DFT results

| Compound | System | Method | Remark | Mean d_O-Si at the adsorbate-surface interface [Å] | Mean Bader charge of the largest adsorbed fragment of a molecule [e] | μ_cell(inhibited) − μ_cell(uninhibited), positive for the positive end outward [e Å] |
|---|---|---|---|---|---|---|
| amorphous SiO2 surface with an OH density of 4.1 nm⁻² | full inhibitor layer of butylphosphonic acid (bound by BuPO3H2 + OH* → PC4H10O3* + H2O), surface cell area 1.45 nm², 3.4 molecules nm⁻² | r2SCAN+rVV10 | one patch of a glass that a learned potential made; the reference surface relaxed to a lower form; the slab has a lower form | 1.62 | -0.83 | 0.11 |